Simulation summary

## alpha-cristobalite SiO2 (101) surface carrying 4.9 × 10¹⁴ single silanols/cm², band of the Hf-O stretch of OH bonded to Hf (mixed with the motion of the slab's own bonds; the higher in wavenumber of 2 such; one mode per cell) at the reacting site after the step Hf-O-H* + SiH(NMe2)3 → Hf-O-SiH(NMe2)2* + HNMe2 (earlier: HfCl4 binds at O-H and loses Cl as HCl, then H2O replaces the grafted group's Cl with OH, releasing HCl (three times)), A_cell = 1.6 nm²
rev-vdW-DF2 results
remark: such values missed their lab check in r2SCAN+rVV10; the product may have lower forms; less sure, as it couples to atoms that were held
harmonic wavenumber: 655 cm-1